## AlClI adsorbed on the Al-terminated Ni2Al3(10-11) surface
optB88-vdW//rev-vdW-DF2 results
remark: the same calculation in rev-vdW-DF2 missed its lab check
formation energy w.r.t. Al(s) + HCl(g) + HI(g) + H2(g): -3.77 eV

## AlSb (F-43m) with Ge replacing 3.12% of the Al atoms (5.4×10²⁰ cm⁻³), periodic array of neutral dopants, at the undoped r2SCAN+rVV10 lattice, no spin-orbit coupling
LAK on r²SCAN geometries results
remark: not checked against measurements
shift upon doping of the lowest component of the split minority-spin CBM: -0.313 eV
share of the minority-spin CBM spectral weight carried by the lowest split level: 14 %
minority-spin CB edge shift (doped − undoped), second-lowest split level: 0.025 eV
spectral weight of the 2nd-lowest sublevel of the split CB edge for minority spin: 82 %

## reaction Al(dmap)(CH3)* → Al(dmap)* + CH3* on Al-terminated NiAl(100), dmap: 1-dimethylamino-2-propoxide
r²SCAN+rVV10//rev-vdW-DF2 results
remark: the same calculation in rev-vdW-DF2 missed its lab check; no saddle was found on the path
E_max(proposed path) − E(adsorbed reactant): 0.07 eV

## EtSH adsorbed on Ge(111), with one Cl on each top Ge atom, coverage 0.80 per nm², intact
ωB97M-V//r²SCAN+rVV10 results
remark: not checked against measurements
adsorbate binding energy Eb (more negative = stronger binding): -0.27 eV

## scission of surface-bound CHCHCCO into surface-bound CHCHC and CO on Ir(100)
rev-vdW-DF2 results
remark: not checked against measurements
reaction energy relative to isolated adsorbed species, without coadsorbate interactions: -0.62 eV

## polar orthorhombic (Pca21) ZrO2 with Y on 6.25% of the cation sites and Mo on 3.12% of the cation sites, stress-free, one quasi-random Zr29Y2MoO64 cell, lowest unconstrained path found for polarization reversal in 32 formula units
r²SCAN+rVV10 results
remark: not checked against measurements
ΔEsw (switching barrier): 21.2 meV per formula unit

## Al7BN8 [Cm], interstitial silicon atom, an ordered alloy
DD-RSH-CAM results
remark: a lower state may be missing; a charge may not be stable; the carriers may be the host's own; this method missed its lab check
minimum stable charge state: -3 e

## antipolar orthorhombic (Pbca) HfO2 with Er on 6.25% of the cation sites and compensating vacancies on 1.56% of the O sites, clamped to the polar phase's (111) plane at +2% biaxial strain, in its own lowest orientation, one quasi-random Hf30Er2O63 cell
DFT-PBEsol results
remark: not checked against measurements
shortest axis of the pseudocubic unit cell: 5.084 angstrom
intermediate pseudo-cubic cell parameter: 5.103 angstrom
largest pseudocubic lattice parameter: 5.261 angstrom